Simulation summary

- CoFe3 (P4/mmm, tetragonal): r²SCAN formation energy per atom -0.13 eV per atom
- Sc4SbS2 (Cmcm): r²SCAN formation energy per atom -1.58 eV per atom
- Ga3AuSm (I4mm, tetragonal): r²SCAN formation energy per atom -0.66 eV per atom
- CoTbSi2 (Cmcm, orthorhombic): r²SCAN formation energy per atom -0.76 eV per atom
- Bi2SiO5 (Cmc21): r²SCANh formation energy per atom -1.97 eV per atom
- rammelsbergite (NiAs2) (Pnnm): r²SCAN formation energy per atom -0.28 eV per atom
- CdCu2GeSeS3 (Cm, monoclinic): r²SCAN formation energy per atom -0.49 eV per atom
- spinel tricobalt tetraselenide: r²SCAN+rVV10 formation energy per atom -0.35 eV per atom; vs lab value: Co0.75Se (alloy, γ): formation enthalpy -71.4 kJ/mol, or -0.423 eV/atom (873 K result recalculated to 298 K with estimated heat capacity, isopiestic vapour pressure)